Computed values

According to r2SCAN+rVV10, the HgGeSb₂(100) surface (space group I4̄2d) has a surface energy of 0.55 J m-2.
According to r2SCAN meta-GGA, the Li₂Cu₅AsCl(001) surface (space group P4/nmm) has a surface energy of 0.20 J m-2.